{"compound": "Ba3MoO6", "space_group": "P21/c, monoclinic", "method": "HSE06", "calculated energy band gap [eV]": 3.52}
{"compound": "Ba2Al2SnGeN6", "space_group": "P21", "method": "HSE06", "calculated energy band gap [eV]": 2.61}
{"compound": "Ag16Hg7PdGe8S32", "space_group": "P1, triclinic", "method": "r²SCANh", "calculated energy band gap [eV]": 1.10}
{"compound": "Na3BeZn2P3", "space_group": "Cmcm, orthorhombic", "method": "HSE06", "calculated energy band gap [eV]": 2.15}
{"compound": "SnTe", "space_group": "Pnma", "method": "HSE06", "calculated energy band gap [eV]": 0.28, "measured": "SnTe (phase not stated): band gap = 0.3 eV (4.2 K, direct, band order inverted at L)"}
{"compound": "ScNb3Mo2N6", "space_group": "P-6, hexagonal", "method": "r²SCAN", "calculated energy band gap [eV]": 0.00}
{"compound": "Li10SrLa4Al4SiO20", "space_group": "Cm, monoclinic", "method": "PBE0", "calculated energy band gap [eV]": 7.31}
{"compound": "Mn11AuSe12", "space_group": "C2/m, monoclinic", "method": "r²SCANh", "calculated energy band gap [eV]": 0.09}
{"compound": "BiTa3Nb15Sb10HTe31", "space_group": "Cm, monoclinic", "system": "no spin", "method": "r²SCAN+rVV10", "calculated energy band gap [eV]": 0.07}
{"compound": "Hg3Cd8MoS12", "space_group": "P1, triclinic", "method": "r²SCAN+rVV10", "calculated energy band gap [eV]": 0.00}
{"compound": "CaPbS2", "space_group": "Fd-3m", "method": "HSE06", "calculated energy band gap [eV]": 2.81}
{"compound": "Li9N2Br3", "space_group": "R-3c, rhombohedral", "method": "r²SCAN", "calculated energy band gap [eV]": 0.56}
{"compound": "RuSi2", "space_group": "I4/mmm, tetragonal", "method": "r²SCAN", "calculated energy band gap [eV]": 0.00}
{"compound": "KLiMg11O10F4", "space_group": "P-3m1, trigonal", "method": "HSE06", "calculated energy band gap [eV]": 5.56}
{"compound": "Ir2Mo4N3", "space_group": "P63/mmc, hexagonal", "method": "r²SCAN", "calculated energy band gap [eV]": 0.00}
{"compound": "Heusler TiMnCo2", "method": "r²SCAN", "calculated energy band gap [eV]": 0.00}